Computed values

## In2GaTeSe2 [Cm], sheet, 2 layers
rVV10 results
remark: doubtful
ionisation energy: 5.19 eV

## rock-salt LuBi [Fm-3m], Si substituting for Bi, 6.25% Si
GGA-PBEsol results
density of states within about 0.4 eV of the Fermi energy: 0.182 states/eV per atom

## TaCoNiSi3 [R3m], Mn substituting for Co, 1 in 4
optB88-vdW results
remark: doubtful: it includes the strain energy of another functional's geometry
substitution energy: 0.63 eV

## Ga2 Ge1 S1 (110) [I4̄2d], film thickness 11.9 Å
r²SCAN results
ionisation energy: 5.12 eV

## MgCdTe2 [Pmc21], (110) surface, 7.9 Å film
HSE results
electron affinity (EA): 3.37 eV

## Ti₂Ru₃Ga intermetallic [P3̄m1], neutral antisite Ti on the Ga sublattice (Ti_{Ga}), 36 atoms/cell
SOGGA results
density of states within about 0.4 eV of the Fermi energy: 0.528 states/eV per atom

## AuInBi [P63mc], (10-10) surface, 7.8 Å film
HSE results
calculated bandgap: 0.00 eV

## Ge1 Sn4 Te5 [C2/m], neutral antisite Sn on the Te sublattice (Sn_{Te}) (site 1 of 3), 30 atoms/cell
rev-vdW-DF2 results
calculated energy gap between occupied and unoccupied states: 0.000 eV

## yttrium silver selenide YAgSe₂ [P2₁2₁2₁]
GGA-PBEsol results
calculated Eg (direct): 1.025 eV

## Hf6InSb [Pm-3], Bi substituting for Sb, 1 in 4
r²SCAN results
substitution energy: 0.88 eV

## LaYPS [R3m]
r²SCAN results
density of states within about 0.4 eV of the Fermi energy: 0.319 states/eV per atom

## Mg₁₀LaPd₂ intermetallic [Fmmm]
BEEF-vdW results
density of states within about 0.4 eV of the Fermi energy: 0.540 states/eV per atom

## CoPt5 [P4/mmm], (101) surface, 10.6 Å film
SOGGA results
density of states within about 0.2 eV of the Fermi energy: 1.368 states/eV per atom
spin polarisation in the vicinity of the Fermi level: -11.44 %
max. atomic spin moment ms: 2.064 μB

## Ag1 F6 Rb1 Si1 [P312], neutral H in an interstitial position (Hᵢ), 27 atoms/cell
r²SCAN results
greatest distance moved by any host atom: 0.968 Å

## yttrium nitride Y₅N [R3̄m], (112̄0) slab, film thickness 6.9 Å
WC results
density of states within about 0.2 eV of the Fermi energy: 1.316 states/eV per atom

## Cl10 K4 O1 W2 [I4/mmm], neutral K vacancy (V_{K}) (10-fold site), 34 atoms/cell
r²SCAN results
density of states within about 0.4 eV of the Fermi energy: 0.627 states/eV per atom

## tin mercury sulfide SnHg₃S₄ [I4̄2m]
PET-OMat-S (machine-learned potential) results
remark: without LO-TO splitting
maximum zone-center phonon frequency (no LO-TO splitting): 244 cm^-1

## Sc₃Rh₄Cu intermetallic [R3̄m]
r²SCAN results
lattice parameter a: 4.436 Å
c lattice constant: 21.73 Å
ρ_calc: 8.205 g cm⁻³
average distance from each atom to its closest neighbor: 2.646 Å
minimum atomic pair distance r_min: 2.600 Å

## Sc₅Pd₄Zn intermetallic [P4/mmm], (101) slab, film thickness 9.6 Å
r²SCAN results
specific surface energy: 1.73 J/m2

## barium niobium oxide BaNb₄O₆ [P4/mmm], Nb-site Pb (Pb_{Nb}) (5-fold site), 1 out of 16
r²SCAN results
substitution energy: 5.16 eV

## chromium zinc gallium sulfide Cr₄ZnGaS₈ [I4̄m2]
PBEsol+DMFT results
largest persistent d-electron local moment in the paramagnet: 3.217 μB
max. d-shell μ_inst: 3.430 μB

## HfTi3C2As2 [P3m1]
SOGGA11 results
density of states within about 0.4 eV of the Fermi energy: 0.568 states/eV per atom

## Hf3PdCoCuAl3 [P-6]
r²SCAN results
remark: doubtful: the average over energy may be far from the value at the Fermi level itself, and can even change the other way
density of states within about 0.4 eV of the Fermi energy: 0.392 states/eV per atom

## Hf5CuZn4 [P4/mmm]
optB88-vdW results
density of states within about 0.4 eV of the Fermi energy: 0.671 states/eV per atom